Computed values

* HfTiIr4Zn2 (space group P4/mmm): DFT-r2SCAN formation energy per atom -0.80 eV per atom
* Cs2ReCl4F2 (space group C2/m): r2SCAN+rVV10 formation energy per atom -2.05 eV per atom
* CsMnP6O18 (space group P-1): r2SCAN+U formation energy per atom -2.21 eV per atom
* Ir2Ga9 (space group Pc): DFT-r2SCAN formation energy per atom -0.31 eV per atom
* KSn2(AsO4)3 (space group R-3c): DFT-r2SCAN formation energy per atom -1.61 eV per atom
* TiTeS (space group P3m1): r2SCAN+rVV10 formation energy per atom -1.19 eV per atom
* MnIrZn4 (space group Cmcm): DFT-r2SCAN formation energy per atom -0.24 eV per atom
* K2CuSi4O10 (space group P21/m): DFT-r2SCAN formation energy per atom -2.63 eV per atom
* LaFe2Ga9 (space group P6/mmm): DFT-r2SCAN formation energy per atom -0.23 eV per atom
* Sc3CoRu2 (space group P4/mmm): DFT-r2SCAN formation energy per atom -0.48 eV per atom
* Ba8Y4CuW3O24 (space group I4/mmm): r2SCAN+U formation energy per atom -3.08 eV per atom
* KNa2PuBr6 (space group R3): r2SCAN+U formation energy per atom -1.91 eV per atom